First-principles data

- Ti2Os4SnSi (P4/mmm): r2SCAN meta-GGA modulus of rigidity 144 GPa, Young's modulus 368 GPa
- Ba2Si (Pnma): DFT (PBEsol) bulk modulus K 25 GPa
- Ti2BC (P2_1/m): r2SCAN meta-GGA magnetization M 0.0 Bohr magnetons per atom
- Ag2MnCrSe4 (R3m): r²SCAN+rVV10 V/N 21 Å³ per atom
- LiSr4BiTe3 (P4/nmm), (001) slab, alternate slab termination: r²SCAN+rVV10 E_surf 0.4 J m⁻²
- ZnTeO4 (I4_1md): r²SCAN+rVV10 magnetization M 0.0 Bohr magnetons per atom
- K2In3Sn2B4N4 (P-6m2): r2SCAN meta-GGA V/N 22 Å³ per atom
- NaSr4SnSe2S2 (P-42m): r2SCAN meta-GGA V/N 29 Å³ per atom
- Bi2Pt2AuTe4 (P-3m1): r²SCAN+D4 volumetric mass density 10.84 g/cm^3, ΔE vs. competing phases 46 meV atom⁻¹, total density of states (TDOS) at EF 0.36 per eV per atom
- NaLa12Sn2VO24 (R3): r2SCAN meta-GGA (remark: the magnetic order is undecided) largest site-resolved magnetic moment 1.50 μB, magnetisation μ0M 0.03 T, lowest energy among non-FM spin configurations, referenced to FM 0.0 meV per magnetic atom
- PtBe3 (I4/mmm), (112) surface: RPBE H adsorption energy (RPBE) -0.54 eV
- SmIr2Si2 (I4/mmm), (105) surface: r2SCAN meta-GGA E_surf 1.9 J m⁻²
- YTiSi (I4/mmm): r2SCAN meta-GGA V/N 21 Å³ per atom
- Na3GaSiO5 (Pna2_1): r2SCAN meta-GGA STH level depth 2.47 eV, hole self-trapping energy 1.16 eV
- chalcopyrite CuGaTe2: HSE06 hybrid DFT calculated min. direct gap 1.33 eV, bandgap calculated with spin–orbit coupling (SOC) 1.09 eV, volumetric mass density 5.83 g/cm^3, ΔE vs. competing phases -73 meV atom⁻¹ [experimental value: band gap = 1.23 eV (chalcopyrite), band gap = 1.2 eV (chalcopyrite, 300 K), density = 5.87 g/cm³ (chalcopyrite)]
- ZnHfTiO5 (Pmma): r2SCAN meta-GGA modulus of rigidity 61 GPa, Young's modulus 165 GPa